Simulation summary

At the HSE06 level, a N$_{\mathrm{O}}$ center in rutile SnO$_2$ (charge +3, spin 1, about C1 symmetry, nucleus: Sn with 6 O at 1.98 to 2.31 Å, 2.99 Å from the atom with the most spin) (remark: this charge is never the stable one) shows a net spin on the atom (in its Voronoi cell) of 0.012 electrons, a net s spin on the atom (in its PAW sphere) of 0.003 electrons, a net p spin on the atom (in its PAW sphere) of 0.006 electrons, a net d spin on the atom (in its PAW sphere) of 0.007 electrons and a net f spin on the atom (in its PAW sphere) of 0.001 electrons. According to PBEsol on HSE06 geometries, a Co$_{\mathrm{i}}$ center in monoclinic HfO$_2$ (charge +3, spin 1, about Ci symmetry, nucleus: Hf with 7 O at 2.02 to 2.22 Å and 1 Co at 2.59 Å, 2.59 Å from the atom with the most spin, mean of 2 alike) (remark: another electronic state than HSE06's) has a net spin on the atom (in its Voronoi cell) of -0.004 electrons. According to r2SCAN on HSE06 geometries, Ge on Si's site next to interstitial Co in diamond cubic Si (Fd-3m) (charge +1, spin 1, about C2v symmetry, nucleus: Si with 3 Si at 2.35 to 2.39 Å, 1 Ge at 2.43 Å and 1 Co at 2.44 Å, 2.44 Å from the atom with the most spin, mean of 2 alike) has a net spin on the atom (in its Voronoi cell) of 0.045 electrons. According to DD-PBE0 on HSE06 geometries, the C$_{\mathrm{Si}}$–O$_{\mathrm{i}}$ complex in quartz (SiO$_2$) (P3$_2$21) (charge -1, spin 1/2, about C1 symmetry, nucleus: Si with 4 O at 1.58 to 1.63 Å, 3.59 Å from the atom with the most spin) (remark: this charge is never the stable one) has a net spin on the atom (in its Voronoi cell) of 0.001 electrons. At the HSE06 level, a V$_{\mathrm{Ga}}$ center in GaP (charge -1, spin 1, about C3v symmetry, nucleus: P with 4 Ga at 2.36 to 2.37 Å, 3.91 Å from the atom with the most spin, mean of 3 alike) shows a net spin on the atom (in its Voronoi cell) of 0.028 electrons, a net s spin on the atom (in its PAW sphere) of 0.001 electrons and a net p spin on the atom (in its PAW sphere) of 0.017 electrons. According to DD-PBE0 on HSE06 geometries, O on C's site next to a vacancy of C in 4H-SiC (P63mc) (4H polytype, charge +1, spin 1/2, on the hexagonal site of C and the quasi-cubic site of C, about Cs symmetry, nucleus: Si with 2 C at 2.02 to 2.03 Å and 3 Si at 2.35 to 2.63 Å, 2.62 Å from the atom with the most spin) has a net spin on the atom (in its Voronoi cell) of 0.106 electrons. At the DD-PBE0 on HSE06 geometries level, a V$_{\mathrm{N}}$ center in beta-Si$_3$N$_4$ (charge +2, spin 1/2, on the N site with 3 Si at a mean 1.73 Å, about Cs symmetry, nucleus: Si with 3 N at 1.68 Å, with the most spin) (remark: this charge is never the stable one) shows a net spin on the atom (in its Voronoi cell) of 0.213 electrons. According to PBEsol on HSE06 geometries, a vacancy of As in zinc-blende GaAs (F-43m) (charge 0, spin 1/2, about Cs symmetry, nucleus: Ga with 4 As at 2.45 to 2.46 Å, 4.14 Å from the atom with the most spin, mean of 2 alike) (remark: this charge is never the stable one) has a net spin on the atom (in its Voronoi cell) of 0.027 electrons.